Calculated properties

| Crystal | Symmetry | Theory | Width of hyperbolic range [eV] | Mean interband ε2 from 800 to 2500 nm |
|---|---|---|---|---|
| pentacopper silicide | Cm | r2SCAN | 0.00 | 45 |
| Y5MgRh4 | P4/mmm | r2SCAN | 0.00 | 33 |